a collision-limit estimate on ωB97M(2)//PBE0-D3(BJ) run on gas-phase reaction GeH2(NMe2)2 → GeH(NMe2)2 + H (remark: not checked against measurements) finished: upper limit of log10 k∞ (k∞ in s⁻¹) at 200 °C = -20.4, upper limit of log10 k∞ (k∞ in s⁻¹) at 300 °C = -13.8, upper limit of log10 k∞ (k∞ in s⁻¹) at 400 °C = -9.1
a collision-limit estimate on ωB97M(2)//PBE0-D3(BJ) run on the gas-phase reaction TeBr → Te + Br (remark: not checked against measurements; spin-orbit coupling is treated only roughly) finished: upper limit of log10 k∞ (k∞ in s⁻¹) at 200 °C = -9.5, upper limit of log10 k∞ (k∞ in s⁻¹) at 300 °C = -5.3, upper limit of log10 k∞ (k∞ in s⁻¹) at 400 °C = -2.4
a collision-limit estimate on r2SCAN-D4//PBE0-D3(BJ) run on gas-phase reaction GaCl2(OMe) → GaCl2 + OMe (remark: not checked against measurements) finished: upper limit of log10 k∞ (k∞ in s⁻¹) at 200 °C = -17.9, upper limit of log10 k∞ (k∞ in s⁻¹) at 300 °C = -11.5, upper limit of log10 k∞ (k∞ in s⁻¹) at 400 °C = -7.1
a collision-limit estimate on CCSD(T)//PBE0-D3(BJ) run on gas-phase reaction GaMe2(CH2tBu) → GaMe2 + CH2tBu (remark: not checked against measurements) finished: upper limit of log10 k∞ (k∞ in s⁻¹) at 200 °C = -14.6, upper limit of log10 k∞ (k∞ in s⁻¹) at 300 °C = -8.6, upper limit of log10 k∞ (k∞ in s⁻¹) at 400 °C = -4.4